First-principles data

compound & symmetry & system & method & remark & A$_{iso}$(⁶⁹Ga) [MHz] & axial hyperfine coupling constant b of ⁶⁹Ga (with A∥ = a + 2b) [MHz] \\
\hline
wurtzite GaN & - & cobalt in an interstitial position, charge +1, spin 1, about C3v symmetry, nucleus: Ga with 4 N at 1.94 to 1.97 Å, 3.98 Å from the atom with the most spin, mean of 3 alike & HSE & the isotropic part lacks core polarization & 12.5 & 1.18 \\
InGaZnO$_4$ (indium gallium zinc oxide) & P2/m, No. 10 & tin replacing indium adjacent to the zinc vacancy, Ga and Zn ordered in rows, charge 0, spin 1/2, on the In site with 6 O at a mean 2.19 Å, about C1 symmetry, nucleus: Ga with 5 O at 1.86 to 2.17 Å, 1.89 Å from the atom with the most spin & DD-PBE0 on HSE06 geometries & this charge is never the stable one; the isotropic part lacks core polarization & -98.4 & -1.02 \\